First-principles data

Crystal; Symmetry; Theory; Result
La3 Pd1 Rh1; No. 2; r²SCAN; "La–Rh nearest-neighbor distance 2.72 Å; first-neighbor distance r(Pd–Pd) 2.89 Å"
TlTa(PO4)2; C2/m; r²SCAN; "hole effective mass along a direction 10° from [10−1] 2.9 m_0; b-axis hole mass mh,b 6.0 m_0; hole effective mass along a direction 12° from [101] 8.1 m_0"